First-principles data

DFT (r2SCAN) gives AgBGeO$_4$ (space group I$\bar{4}$) a largest linear electro-optic coefficient of 1.33 pm/V, a maximum n³r of 8.19 pm/V and a max. EO figure of merit n³r/ε$_r$ (ε$_r$ parallel to the field) of 1.10 pm/V.